Calculated properties

According to r2SCAN meta-GGA, Sr2Pt4Zn3Si [P-4m2] has an interband ε2 (0.5 eV) of 59, an interband ε2 (0.75 eV) of 51, an interband ε2 (1 eV) of 33, an interband ε2 (1.25 eV) of 30, an interband ε2 (1.5 eV) of 23 and an interband ε2 (2 eV) of 16.
According to r2SCAN meta-GGA, InSbO4 [I41md] has a mean electron mass of 0.24 electron masses.